NpFrSe<sub>2</sub> (space group P6<sub>3</sub>/mmc, #194) by r²SCAN+rVV10 → electron density of states mass 1.3 m_e, effective density of conduction states at 300 K 3.7e+19 per cm³, distance to the next conduction band of its spin 0.35 eV, hole mass 1.6 m_e, hole density of states mass 1.8 m_e, effective density of valence states at 300 K 6.2e+19 per cm³
CoCaLiF<sub>6</sub> (space group C2/c, #15) by r²SCAN+U → electron density of states mass 30 m_e, effective density of conduction states at 300 K 4.1e+21 per cm³, distance to the next conduction band of its spin 0.20 eV, hole mass 12 m_e, hole density of states mass 8.7 m_e, effective density of valence states at 300 K 6.4e+20 per cm³
LaCsGeS<sub>4</sub> (space group P2<sub>1</sub>/m, #11) by r²SCAN+rVV10 → electron density of states mass 1.4 m_e, effective density of conduction states at 300 K 4.4e+19 per cm³, distance to the next conduction band 0.35 eV, hole mass 0.85 m_e, hole density of states mass 2.3 m_e, effective density of valence states at 300 K 8.8e+19 per cm³
SrHClF<sub>2</sub> (space group P2<sub>1</sub>/m, #11) by DFT-r2SCAN → electron density of states mass 0.48 m_e, effective density of conduction states at 300 K 8.4e+18 per cm³, distance to the next conduction band 0.55 eV, hole mass 2.0 m_e, hole density of states mass 7.7 m_e, effective density of valence states at 300 K 5.3e+20 per cm³